Computed values

Q: What does r2SCAN+D3(BJ) give for a Sb_Sn center in Rh₄Zn₂SnSi (space group P4/mmm) (1 out of 4)?
A: The DOS within ~0.4 eV of E_F is 0.299 states/eV per atom.

Q: What does HSE06 give for the (110) surface of ScAuCuGa (space group F-43m) (11.2 Å film)?
A: The DOS within ~0.2 eV of E_F is 0.348 states/eV per atom.

Q: What does LAK give for a neutral V_Sn center (4-fold site) in Au₂Sn₃ (space group P6₃/mmc) (in the tin-rich limit, using a cell of 40 atoms) (remark: doubtful: it includes the strain energy of another functional's geometry)?
A: The defect formation enthalpy ΔH_f is -0.69 eV.

Task: estimate the HSE06 result for AlB2-type yttrium diboride (space group P6/mmm) (remark: doubtful: it includes the strain energy of another functional's geometry).
Answer: formation enthalpy -0.63 eV/atom

Q: What does PBEsol give for SrBe2PAs (space group I4mm)?
A: The K_0 is 71 GPa.

Task: estimate the PBEsol result for Ca3IrAl3Si2 (space group P-62m) (remark: doubtful).
Answer: DOS within ~0.2 eV of E_F 0.686 states/eV per atom

Q: What does PBEsol give for ScCoH₃ (100) (space group Cmcm) (d_slab = 6.9 Å)?
A: The electron affinity χ is 3.26 eV.

Q: What does r2SCAN give for the (11-20) surface of Sc2N (space group P63mc) (4.8 Å film)?
A: The DOS within ~0.2 eV of E_F is 1.288 states/eV per atom.

Q: What does r2SCAN give for a F_O center in antiperovskite Sr₃SnO (1 out of 7)?
A: The energy of substitution is 0.66 eV.

Q: What does rVV10 give for CoO8Cl2 (space group R-3)?
A: The formation enthalpy is -0.06 eV/atom.

Task: estimate the HSE06 result for rocksalt strontium polonide (001) (d_slab = 10.1 Å).
Answer: surface formation energy 0.28 J m-2

Q: What does r2SCAN+rVV10 give for the (110) surface of Ti2RuNiSb2 (space group I-42d) (4.2 Å film)?
A: The ionization energy is 4.24 eV.

Task: estimate the rev-vdW-DF2 result for Cs₂Rb₂K₄PdPt₃Te₈ (space group P1) (remark: doubtful).
Answer: hole effective mass (harmonic mean over directions) 1.183 m_e

Task: estimate the r2SCAN+D3(BJ) result for Ta₂Nb₂Ru (space group C2/m).
Answer: DOS within ~0.4 eV of E_F 0.595 states/eV per atom

Q: What does PBEsol give for HfPdAgIn (110) (space group F4̄3m) (d_slab = 7.0 Å)?
A: The vacuum work function is 4.38 eV.

Task: estimate the HSE06 result for a neutral V_Hf center (site 2 of 2) in Hf₄Zr₃N₇ (space group C2/m) (cell size N_atoms = 42).
Answer: DOS within ~0.4 eV of E_F 0.232 states/eV per atom